Computed values

r2SCAN+D3(BJ)-ATM run on Ti3In in Fmmm (remark: doubtful: the average over energy may be far from the value at the Fermi level itself, and can even change the other way) finished: mean density of states in a window of roughly ±0.4 eV centred on E_F = 0.998 states/eV per atom
r2SCAN meta-GGA run on BaSr2Sc3Sn3H3 in R32 finished: atomic volume = 24.3 A^3/atom